PET-OMat-S (machine-learned potential) predicts that an Al$_{\mathrm{Ge}}^{×}$ center in SrAlGe in P-6m2 (24-atom cell, from the pure elements) has a defect formation energy of 0.60 eV.

r2SCAN gives an In$_{\mathrm{i}}^{×}$ center in L12 Ag$_{3}$In (32-atom cell, In-rich) (remark: doubtful: it includes the strain energy of another functional's geometry) a defect formation energy of 1.37 eV.

PBE predicts that a V$_{\mathrm{Pt}}^{×}$ center in BaPtSi in P2$_{1}$3 (24-atom cell, from the pure elements) has a defect formation energy of 3.00 eV.

PBE gives a Li$_{\mathrm{i}}^{×}$ center in ScBi$_{2}$AlO$_{6}$ in R3 (40-atom cell, from the pure elements) (remark: doubtful: it includes the strain energy of another functional's geometry) a defect formation energy of 1.58 eV.

PBEsol gives a neutral Sb vacancy (6-fold site) in Sb4S3Te3 in P-1 (30-atom cell, from the pure elements) a defect formation energy of 0.88 eV.

PBE predicts that a neutral C interstitial in LiMnAs in P4/nmm (24-atom cell, from the pure elements) (remark: doubtful: it includes the strain energy of another functional's geometry) has a defect formation energy of 2.04 eV.

BLYP predicts that a V$_{\mathrm{Si}}^{×}$ center in fluorite-type cobalt disilicide in Fm-3m (24-atom cell, Co-rich) (remark: doubtful: it includes the strain energy of another functional's geometry) has a defect formation energy of 0.80 eV.

r2SCAN gives a neutral Ni vacancy (site 2 of 2) in NaLaNi4Si2 in P-6m2 (32-atom cell, from the pure elements) a defect formation energy of 0.64 eV.

MS2 predicts that a V$_{\mathrm{W}}^{×}$ center in WSiC$_{2}$ in P3m1 (36-atom cell, from the pure elements) (remark: doubtful: it includes the strain energy of another functional's geometry) has a defect formation energy of 2.64 eV.

r2SCAN gives a Se$_{\mathrm{S}}^{×}$ center in Mg$_{2}$SSe in R-3m (28-atom cell, from the pure elements) (remark: doubtful: it includes the strain energy of another functional's geometry) a defect formation energy of 0.40 eV.

PET-OMat-S+D3(BJ) (machine-learned potential) predicts that a W$_{\mathrm{Mo}}^{×}$ center (next to 3 S and 3 Se) in W$_{2}$Mo$_{2}$S$_{3}$Se$_{5}$ in P3m1 (36-atom cell, from the pure elements) has a defect formation energy of 0.30 eV.

PW91 predicts that an In$_{\mathrm{i}}^{×}$ center in InGa$_{3}$O$_{6}$ in R3 (40-atom cell, from the pure elements) (remark: doubtful: it includes the strain energy of another functional's geometry) has a defect formation energy of 7.66 eV.

PET-OMat-S (machine-learned potential) gives a C$_{\mathrm{i}}^{×}$ center in TaC (tantalum(IV) carbide) in P6$_{3}$mc (32-atom cell, Ta-rich) a defect formation energy of 2.21 eV.

MACE-MPA-0 (machine-learned potential) gives a neutral As interstitial in LaOs4As12 in Im-3 (34-atom cell, from the pure elements) a defect formation energy of 2.97 eV.

PBE gives a V$_{\mathrm{Se}}^{×}$ center in Cd$_{3}$SeTe$_{2}$ in P3m1 (24-atom cell, from the pure elements) a defect formation energy of 2.49 eV.

MACE-MPA-0 (machine-learned potential) gives a neutral Se vacancy in Pb3S2Se in P-3m1 (24-atom cell, from the pure elements) a defect formation energy of 2.18 eV.

r2SCAN predicts that a V$_{\mathrm{P}}^{×}$ center (site 3 of 3) in Nb$_{4}$AsP$_{3}$ in Pmm2 (32-atom cell, from the pure elements) has a defect formation energy of 4.39 eV.

SevenNet-0 (machine-learned potential) predicts that a V$_{\mathrm{O}}^{×}$ center (2-fold site) in BaPbZr$_{2}$O$_{6}$ in Pmm2 (30-atom cell, from the pure elements) has a defect formation energy of 5.15 eV.

LDA predicts that a neutral S-on-W antisite in NbWS3Se in P3m1 (24-atom cell, from the pure elements) (remark: doubtful: it includes the strain energy of another functional's geometry) has a defect formation energy of 4.96 eV.

PBEsol gives a V$_{\mathrm{S}}^{×}$ center (site 3 of 3) in 6H-zinc monosulfide in P6$_{3}$mc (36-atom cell, Zn-rich) a defect formation energy of 2.09 eV.

PET-OMat-S (machine-learned potential) gives a Pt$_{\mathrm{Ru}}^{×}$ center in RuPt$_{2}$ in Immm (27-atom cell, Pt-rich) a defect formation energy of 0.00 eV.

r2SCAN+D3(BJ)-ATM predicts that a Ga$_{\mathrm{i}}^{×}$ center in GaAlN$_{2}$ in Cm (48-atom cell, from the pure elements) has a defect formation energy of 9.50 eV.

optB88-vdW gives a V$_{\mathrm{Si}}^{×}$ center (site 4 of 5) in GeSi$_{5}$N$_{8}$ in Pm (28-atom cell, from the pure elements) (remark: doubtful: it includes the strain energy of another functional's geometry) a defect formation energy of 11.29 eV.

PBE predicts that a neutral Ge vacancy (site 1 of 2) in SnGe2SiO8 in Cmm2 (24-atom cell, from the pure elements) has a defect formation energy of 9.91 eV.

PBEsol gives a V$_{\mathrm{Zr}}^{×}$ center in HfZrO$_{4}$ (hafnium zirconate) in P-4m2 (24-atom cell, from the pure elements) (remark: doubtful: it includes the strain energy of another functional's geometry) a defect formation energy of 16.65 eV.

MACE-MPA-0+D3(BJ) (machine-learned potential) gives a V$_{\mathrm{Ni}}^{×}$ center in half-Heusler titanium nickel stannide in F-43m (24-atom cell, from the pure elements) a defect formation energy of 2.17 eV.

optB86b-vdW gives a V$_{\mathrm{Zn}}^{×}$ center (site 2 of 2) in CdHg$_{3}$Zn$_{2}$Te$_{6}$ in P3m1 (36-atom cell, from the pure elements) (remark: doubtful: it includes the strain energy of another functional's geometry) a defect formation energy of 1.79 eV.

r2SCAN gives a V$_{\mathrm{Sc}}^{×}$ center (site 2 of 3) in MgSc$_{7}$ in P-6m2 (24-atom cell, Sc-rich) a defect formation energy of 1.77 eV.

LDA predicts that a V$_{\mathrm{S}}^{×}$ center in zirconium sulfocarbide MAX phase in P6$_{3}$/mmc (32-atom cell, from the pure elements) (remark: doubtful: it includes the strain energy of another functional's geometry) has a defect formation energy of 4.77 eV.

PBEsol predicts that a V$_{\mathrm{Hf}}^{×}$ center (site 1 of 4) in Hf$_{2}$CN in P2/m (24-atom cell, from the pure elements) has a defect formation energy of 5.81 eV.

RPBE predicts that a Si$_{\mathrm{Hf}}^{×}$ center (site 1 of 2) in Hf$_{2}$GeSiO$_{8}$ in I-4 (24-atom cell, from the pure elements) (remark: doubtful: it includes the strain energy of another functional's geometry) has a defect formation energy of 5.22 eV.

revTPSS gives a V$_{\mathrm{Ni}}^{×}$ center in CuNi$_{2}$O$_{4}$ in Fd-3m (28-atom cell, from the pure elements) (remark: doubtful: it includes the strain energy of another functional's geometry) a defect formation energy of 2.94 eV.